Calculations on monoclinic SiGeN2O (space group Cm) ((1,1) superlattice) with RPBE (remark: doubtful) yield a reciprocal of the direction-averaged inverse hole effective mass of 2.646 m₀.
Calculations on rhombohedral MoSTe (space group R3m) with LDA yield a reciprocal of the direction-averaged inverse hole effective mass of 0.943 m₀.
Calculations on monoclinic Sn2Ge2SSe3 (space group Pm) ((2,2) superlattice) with TASK yield a reciprocal of the direction-averaged inverse hole effective mass of 0.363 m₀.
With r2SCAN, we obtain for LaScAl2O6 (space group P4/mmm) (1 + 1 superlattice) a reciprocal of the direction-averaged inverse hole effective mass of 0.852 m₀.
Calculations on tetragonal thorium nitride bromide (space group P4/nmm) with r2SCAN (remark: doubtful) yield a reciprocal of the direction-averaged inverse hole effective mass of 1.034 m₀.
Calculations on hexagonal yttrium scandate (space group P63/mmc) with PW91 (remark: doubtful) yield a reciprocal of the direction-averaged inverse hole effective mass of 1.394 m₀.
With revPBE+D3(BJ), we obtain for SrSO3 (space group P21/m) a reciprocal of the direction-averaged inverse hole effective mass of 2.236 m₀.
With PBEsol, we obtain for Mg3SbAs (space group P2/m) (1 + 1 superlattice) a reciprocal of the direction-averaged inverse hole effective mass of 0.147 m₀.